Simulation summary

When holes in Zn2Sn2SbAs3 in C2 is calculated with HSE06 + SOC, the Seebeck coefficient at 900 K (doping 1e+18 per cm³) is 137 μV/K, the Seebeck coefficient at 900 K (doping 1e+19 per cm³) is 366 μV/K, the Seebeck coefficient at 900 K (doping 1e+20 per cm³) is 205 μV/K and the Seebeck coefficient at 900 K (doping 1e+21 per cm³) is 90 μV/K.